Simulation summary

## Fe2 Ni1 (P-3m1)
PBE results
cell parameter a: 4.037 angstrom
unit-cell parameter c: 2.470 angstrom

## ordered Ge₀.₅Si₀.₅O₂ (P2₁)
PBE results
cell parameter a: 5.064 angstrom
b lattice parameter: 5.101 angstrom
unit-cell parameter c: 7.136 angstrom
volumetric mass density: 2.967 g cm⁻³
mean distance to the closest neighbouring atom: 1.685 angstrom
conventional unit cell angle β: 90.26 deg

## MnTe, (110) film, about 10 Å thick
PBEsol results
remark: not the ground state
cell parameter a: 3.944 angstrom
b lattice parameter: 5.578 angstrom
mean distance to the closest neighbouring atom: 2.719 angstrom
separation of the outermost nuclei along the surface normal: 7.969 angstrom

## In4 Li5 (P-3m1)
PBEsol results
cell parameter a: 4.716 angstrom
unit-cell parameter c: 8.780 angstrom
volumetric mass density: 4.850 g cm⁻³
mean distance to the closest neighbouring atom: 2.858 angstrom
minimum atomic pair distance r_min: 2.819 angstrom

## TiNbCo4 (F-43m)
PBE results
cell parameter a: 6.688 angstrom

## tetragonal Sr₂ZnMoO₆, W_Mo, 1 out of 4
r2SCAN results
cell parameter a: 5.566 angstrom
unit-cell parameter c: 8.022 angstrom
average bond length at the dopant site (6 nearest neighbors): 1.917 angstrom
volumetric strain based on volume per atom: 0.153 %

## Se1 Te3 W1 Zr1 (P3m1)
rev-vdW-DF2 results
cell parameter a: 3.668 angstrom
unit-cell parameter c: 13.76 angstrom

## trigonal K₂GeF₆
PBEsol results
cell parameter a: 5.624 angstrom
unit-cell parameter c: 4.645 angstrom
volumetric mass density: 3.456 g cm⁻³
mean distance to the closest neighbouring atom: 2.045 angstrom
minimum atomic pair distance r_min: 1.818 angstrom
expt.: a = 5.62, c = 4.65 Å (X-ray diffraction), density = 3.32 g/cm³

## Ba1 Cl1 P1 Sn1, free-standing 2D crystal
PBEsol results
cell parameter a: 4.218 angstrom
mean distance to the closest neighbouring atom: 2.869 angstrom
separation of the outermost nuclei along the surface normal: 5.083 angstrom
mean nearest-neighbour (NN) distance of tin for a coordination number of 3: 2.764 angstrom

## C1 Ge1 Si2 (P-4m2)
PBEsol results
cell parameter a: 3.417 angstrom
unit-cell parameter c: 5.103 angstrom

## InGaSeTe (R3m), Sb substituting for Te, 1 in 7
r2SCAN+D3(BJ) results
cell parameter a: 4.070 angstrom
unit-cell parameter c: 24.79 angstrom
average bond length at the dopant site (3 nearest neighbors): 2.609 angstrom
volumetric strain based on volume per atom: -1.036 %

## HfGeSi4N8 (F-43m), O substituting for N (next to 1 Hf and 3 Si), 12.5% O
PBEsol results
cell parameter a: 8.117 angstrom
average bond length at the dopant site (4 nearest neighbors): 2.021 angstrom
volumetric strain based on volume per atom: 1.684 %

## Al1 As4 B1 Ga2 (P3m1), Ge_Al, 1 out of 9
PBEsol results
cell parameter a: 3.844 angstrom
unit-cell parameter c: 12.77 angstrom
average bond length at the dopant site (4 nearest neighbors): 2.442 angstrom
volumetric strain based on volume per atom: 0.165 %

## Hf3 N8 Nb5 (Pmm2), O_N (site 2 of 4), 1 out of 16
PBEsol results
cell parameter a: 3.013 angstrom
b lattice parameter: 10.98 angstrom
unit-cell parameter c: 5.224 angstrom
average bond length at the dopant site (6 nearest neighbors): 2.253 angstrom
volumetric strain based on volume per atom: 0.171 %

## In2Al2P3As (Pmm2), Cd substituting for Al (next to 4 P), 1 in 8
r2SCAN results
cell parameter a: 4.085 angstrom
b lattice parameter: 8.126 angstrom
unit-cell parameter c: 5.755 angstrom
average bond length at the dopant site (4 nearest neighbors): 2.563 angstrom
volumetric strain based on volume per atom: 1.329 %

## B2 Co1 Fe2 Ni1 (Fmm2)
LDA results
cell parameter a: 4.094 angstrom
b lattice parameter: 6.839 angstrom
unit-cell parameter c: 7.053 angstrom
volumetric mass density: 8.441 g cm⁻³
mean distance to the closest neighbouring atom: 2.082 angstrom
minimum atomic pair distance r_min: 2.047 angstrom